Calculated properties

1. Ti2W(01-11) surface [P-3m1]: r2SCAN meta-GGA (remark: on (01−11), next to Ti and W) final-state energy for H2O dissociation onto adjacent sites (r2SCAN) -3.20 eV
2. V6MnSi(210) surface [Pm-3]: r2SCAN meta-GGA (remark: on (210), O next to V, H to Mn and V) final-state energy for H2O dissociation onto adjacent sites (r2SCAN) -2.60 eV
3. Ti3MoRh [Cmcm], (010) surface: r2SCAN meta-GGA (remark: on (010), next to Ti) final-state energy for H2O dissociation onto adjacent sites (r2SCAN) -2.68 eV
4. Mn5B3(100) surface [I4/mcm]: r2SCAN meta-GGA (remark: on the MnB side of (100), O next to Mn, H to B and Mn) final-state energy for H2O dissociation onto adjacent sites (r2SCAN) -1.21 eV
5. Zr3AlN(130) surface [Cmcm]: r2SCAN meta-GGA (remark: on (130), O next to Zr, H to Al and Zr) final-state energy for H2O dissociation onto adjacent sites (r2SCAN) -2.39 eV
6. HfTiCN(10-14) surface [R3m]: r2SCAN meta-GGA (remark: on the second side of (10−14), O next to Hf, H to C) final-state energy for H2O dissociation onto adjacent sites (r2SCAN) -1.55 eV
7. MnRu6Al5(010) surface [Cmmm]: r2SCAN meta-GGA (remark: on (010), O next to Al and Ru, H to Ru) final-state energy for H2O dissociation onto adjacent sites (r2SCAN) -1.50 eV
8. HfSn2(11-21) surface [P6222]: r2SCAN meta-GGA (remark: on (11−21), O next to Hf, H to Hf and Sn) final-state energy for H2O dissociation onto adjacent sites (r2SCAN) -1.69 eV